DFT results

Compound & System & Method & Remark & Result \\
\hline
methylated amorphous SiO2 as a model for SiOCH, with 2.8 Si–CH3 nm⁻² and 1.4 OH nm⁻² & reaction O-[C3H9Si]* + Ta(NMe2)5 → O-Ta(NMe2)4* + [C3H9Si]NMe2 (Ta(NMe2)5 = pentakis(dimethylamido)tantalum) at a full inhibitor layer of (dimethylamino)trimethylsilane (bound by SiMe3(NMe2) + H* → SiC3H9* + C2H7N; 0.7 per nm²), 1.45 nm² of surface per supercell & optB88-vdW//r²SCAN+rVV10 & not checked against measurements; one patch of a glass that a learned potential made; the slab may have a lower form & reaction energy with the products still adsorbed, referenced to the separated reactants -0.87 eV \\
dissociation step *CCCHCO → *CHCO + *C2 on the (110) facet of Mo & - & harmonic transition-state theory on r²SCAN+rVV10//rev-vdW-DF2 & the same calculation in rev-vdW-DF2 missed its lab check on barriers & log10(k1/s⁻¹), forward step, T = 200 °C 5.1; log10(k1/s⁻¹), forward step, T = 300 °C 6.5; log10(k1/s⁻¹), forward step, T = 400 °C 7.5; log10 of the site-normalized backward rate constant in s⁻¹ at unit coverages, 300 °C -0.4 \\
γ-indium monoselenide & B_Se, 3a site, 3-fold coordinated by In, average neighbour distance 2.65 Å, with elemental reservoirs & rev-vdW-DF2 with HSE06 band edges & not checked against measurements & defect formation energy with EF halfway between the VBM and CBM 3.98 eV; defect charge state q (EF at midgap) -1 e \\
self-trapped holes (a peroxide at charge +2) in amorphous In-Ga-Zn oxide (In:Ga:Zn = 2:1:2) & on atoms within a few Å of an O site at the top of the valence band, originally bonded to In at 2.06 Å, In at 2.08 Å, Zn at 2.09 Å, Zn at 2.20 Å, Fermi level at the conduction band minimum, against the perfect film & HSE06 & a learned potential made the glass; not checked against measurements, and a related check on crystals missed; one site in one model & defect formation energy E^f[X^q] for q = +2 3.27 eV \\
HNMe2 adsorbed on amorphous HfO2 with 6.7 OH per nm² & coverage 0.84 per nm², intact & r²SCAN+rVV10 & not checked against measurements; one small patch, and a learned potential made the glass & adsorption energy, defined as E(adsorbate/surface) − E(surface) − E(free adsorbate) -1.36 eV \\
reaction Al(CH3CH(CH2)CH3)3F* + TiF3* → Al(CH3CH(CH2)CH3)2F* + Ti(CH3CH(CH2)CH3)F3* on Al-terminated γ-TiAl(110) & - & rev-vdW-DF2 & this method puts whole depositions too far uphill & ΔE_rxn (species adsorbed separately) -0.80 eV \\
wurtzite ZnO with an oxygen vacancy at a 180° domain wall on the (21-30) plane & an IDB* broken by a kink at every 2.5 cells, which steps forward by shifting these kinks along, carrying one defect of charge 0 on every 89 Å² of wall & r²SCAN on r²SCAN+rVV10 geometries & not checked against measurements & Ea for the wall step through the defect, easier direction 0.328 eV; barrier to the wall stepping through the defect in the less favourable direction 0.328 eV; ΔE_barrier for the DW to pass the defect, overall, easier direction 0.590 eV; Ea for domain-wall motion past the defect (overall, hard direction) 0.591 eV; total barrier to moving the same area of domain wall with no defect present 0.486 eV \\
aqueous half-reaction [Ru(OH)4(H2O)2] + H⁺ + e⁻ ⇌ [Ru(OH)3(H2O)3] & - & r²SCAN-D4/SMD//B3LYP-D4 with 12 explicit outer waters & the method's mean absolute error on like measurements is 0.30 V & standard half-cell reduction potential versus SHE 0.10 V \\
product complex of the gas-phase silylation Ru(CH3)Cp(CO)2 + SiH4 → Ru(SiH3)(CH3)(CO)2 + CpH & spin-zero state & ωB97X-D3(BJ) & - & relative entropy at 298 K and 1 bar (vs. separated reactants) -150.9 J/(mol K); sum of Hirshfeld atomic charges Σq over the fragment from reactant 1 0.09 e \\
gas-phase dissociative electron attachment e⁻ + Si(GeH3)(OMe)3 → Si(GeH3)(OMe)2 + OCH3⁻ & - & B2GP-PLYP-D3(BJ)//ωB97X-D3(BJ) & not checked against measurements & 0 K thermochemical threshold energy 3.55 eV \\
gas-phase reaction PH2Cl → PH + HCl & - & transition-state theory on PBE0-D3(BJ)//ωB97M-V & not checked against measurements; the products need a change of spin & log10 k_uni (s⁻¹) in the high-pressure limit at 200 °C -17.8; log10 k_uni (s⁻¹) in the high-pressure limit at 300 °C -12.2; log10 k_uni (s⁻¹) in the high-pressure limit at 400 °C -8.2 \\
fluorinated monoclinic ZrO2(-111), with 18.0 F per nm² & etch step *ZrF4 + HCl(g) → *ZrF4-Cl + H (on 1 O) (HCl splitting its H-Cl bond), at a site with one Zr that starts bonded to O at 1.97, O at 1.99, O at 2.24, F at 2.02, F at 2.07, F at 2.16 and F at 2.36 Å, 1.33 nm² cell & rev-vdW-DF2//r²SCAN+rVV10 & not checked against measurements; the surface is metastable, as it has a lower form & reactant adsorption energy (negative if bound) -0.33 eV \\
polar orthorhombic (Pca21) ZrO2 with Ce on 6.25% of the cation sites & (001) film, 0% biaxial strain, one Zr30Ce2O64 SQS & LDA & not checked against measurements & average low-frequency dielectric constant at constant strain 26.0; through-thickness static dielectric constant at fixed strain 27.8; mean high-frequency relative permittivity 5.66; static dielectric constant along the long a axis at fixed strain 22.3; static dielectric constant along b at fixed strain 27.8; polar-axis (c) static dielectric constant, strain-clamped 27.8 \\
aqueous conversion of [Pb(C6H4O2)(H2O)2] (distorted seesaw, singlet, ligand bound by 2 phenolic O) to [Pb(C6H4O2)] (bent, singlet, ligand bound by 2 phenolic O) & balanced by liquid water; ligand, in any protonation state: catecholate & PBE0-D3(BJ)/SMD//B3LYP-D4 with no outer waters & not checked against measurements & standard Gibbs free energy change at 25 °C -3.4 kJ mol⁻¹ \\
low-density a-InGaZnO4 model with ρ = 5.24 g·cm⁻³ & Zn atom (bonded to 4 O at 1.95 to 2.08 Å), quenched sample no. 6, free of defects & HSE06 on r²SCAN geometries & such values missed their lab check; a learned potential made the glass & ⁶⁷Zn NMR quadrupolar coupling parameter C_Q -18.5 MHz \\
polar orthorhombic (Pca21) HfO2 with 12.5% Ce on the cation sites, the dopants filling adjacent cation planes in turn, normal to the a axis & mechanically free, Hf28Ce4O64 cell, homogeneous polarization reversal along the pathway through the tetragonal polymorph & PBEsol & the same calculation in r2SCAN+rVV10 missed its lab check; the tetragonal structure is no minimum here, so the path may pass by others; real films switch at far lower fields & theoretical intrinsic coercivity from the steepest slope of the polarization-reversal path, forward 13.3 MV/cm; intrinsic coercive field for backward switching, from the steepest slope of the energy path 13.4 MV/cm \\